DFT results

## trigonal Ti2Rh4Zn3 [P-3m1]
r2SCAN results
intensity reflection coefficient at 450 nm: 53 %
intensity reflection coefficient at 550 nm: 54 %
intensity reflection coefficient at 633 nm: 53 %
intensity reflection coefficient at 650 nm: 53 %

## tetragonal SrGeP2 [I-42d]
r2SCAN results
compression modulus: 53 GPa

## chalcopyrite magnesium silicon diphosphide
r2SCAN results
conduction-band effective mass parallel to the ab plane: 0.35 m0
electron effective mass along the c axis: 0.39 m0

## Sc6Cu5 [Immm]
r2SCAN results
resistivity–mean free path product along the worst axis: 38.6 ×10⁻¹⁶ Ω m²

## tetragonal Sr4As2N [I4/mmm]
r2SCAN+rVV10 results
4d-projected local density of states at the Fermi level per eV per strontium atom: 0.13
4s-projected local density of states at the Fermi level per eV per arsenic atom: 0.003
4p-projected local density of states at the Fermi level per eV per arsenic atom: 0.93
2p-projected local density of states at the Fermi level per eV per nitrogen atom: 0.85

## orthorhombic MgZr3NiIr2Al2 [Amm2]
r2SCAN results
4d-projected electron count per Zr site in the occupied bands: 3.1
occupied Zr 4d band center relative to the Fermi level: -2.55 eV
3d-projected electron count per Ni site in the occupied bands: 8.9
occupied Ni 3d band center relative to the Fermi level: -2.11 eV
5d-projected electron count per Ir site in the occupied bands: 8.0
occupied Ir 5d band center relative to the Fermi level: -3.16 eV

## tetragonal Y2MnPt4Ga3 [P-4m2]
r2SCAN results
Vzz(Y): 4.63 ×10²¹ V/m²
η of the EFG at Y: 0.30
Vzz(Mn): -1.83 ×10²¹ V/m²
η of the EFG at Mn: 0.00
modulus of the manganese nuclear quadrupole coupling e²Qq/h: 14.6 MHz
highest pure quadrupole resonance frequency of manganese: 4.37 MHz

## ScCrO4 [Fddd]
r2SCAN+U results
heat of formation: -2.65 eV per atom